compound; system; functional; remark; thermodynamic threshold energy at 0 K [eV]
the gas-phase dissociative electron attachment e⁻ + HfCpF2 → HfCpF⁻ + F; -; r2SCAN-D4//ωB97X-D3(BJ); not checked against measurements; 6.38
EI fragmentation PtS + e⁻ → S⁺ + Pt + 2e⁻ in the gas phase; -; ωB97M-V//ωB97X-D3(BJ); "not checked against measurements; includes a large, rough spin-orbit shift; a ground state's spin is unsure"; 14.08
the gas-phase ion-pair formation e⁻ + SiCl2(NCO) → SiCl(NCO)⁺ + Cl⁻ + e⁻; -; PBE0-D3(BJ)//ωB97X-D3(BJ); not checked against measurements; 8.72
reaction CrOF2(g) + e⁻ → CrF2⁺(g) + O(g) + 2e⁻; -; PBE0-D3(BJ)//ωB97X-D3(BJ); not checked against measurements; 14.37
appearance of H⁺ from gaseous ScHCl2 under electron impact (co-products: ScCl2 + 2 e⁻); -; PBE0-D3(BJ)//ωB97X-D3(BJ); not checked against measurements; 16.58
gas-phase dissociative ionization e⁻ + Si(OtBu) → Si⁺ + OtBu + 2 e⁻; -; CCSD(T)//ωB97X-D3(BJ); not checked against measurements; 12.74
gas-phase dissociative electron attachment e⁻ + Ti(NEtMe) → Ti⁻ + NEtMe; -; PBE0-D3(BJ)//ωB97X-D3(BJ); "not checked against measurements; a ground state's spin is unsure"; 2.69
the gas-phase dissociative electron attachment e⁻ + i-C3F7I → i-C3F7 + I⁻; parent molecule: heptafluoro-2-iodopropane; B2GP-PLYP-D3(BJ)//ωB97X-D3(BJ); not checked against measurements; -0.84
dissociative electron ionisation of isolated Os(OH) (products: Os⁺, OH, 2 e⁻); -; r2SCAN-D4//ωB97X-D3(BJ); "not checked against measurements; includes a large, rough spin-orbit shift"; 12.23
gas-phase dissociative electron attachment e⁻ + AsH2(NHtBu) → AsH2 + NHtBu⁻; -; CCSD(T)//ωB97X-D3(BJ); not checked against measurements; 1.71
gas-phase dissociative ionization e⁻ + SnH2(NMe2)2 → SnH2(NMe2)⁺ + NMe2 + 2 e⁻; -; B2GP-PLYP-D3(BJ)//ωB97X-D3(BJ); not checked against measurements; 9.04
the gas-phase dissociative electron attachment e⁻ + SiCl(NH2) → SiCl⁻ + NH2; -; r2SCAN-D4//ωB97X-D3(BJ); not checked against measurements; 2.95
reaction W(CF3)Cl5(g) + e⁻ → W(CF3)Cl4(g) + Cl⁻(g); -; ωB97M-V//ωB97X-D3(BJ); not checked against measurements; -1.57
reaction RuCl2(NH2)(g) + e⁻ → RuCl2⁻(g) + NH2(g); -; PBE0-D3(BJ)//ωB97X-D3(BJ); not checked against measurements; -0.30
the gas-phase dissociative electron attachment e⁻ + HfCpF2 → HfF2 + Cp⁻; -; r2SCAN-D4//ωB97X-D3(BJ); "not checked against measurements; the spin-orbit correction may lower a closed shell slightly too much"; 2.74
reaction CoFCl2(g) + e⁻ → CoFCl(g) + Cl⁻(g); -; ωB97M-V//ωB97X-D3(BJ); not checked against measurements; -1.76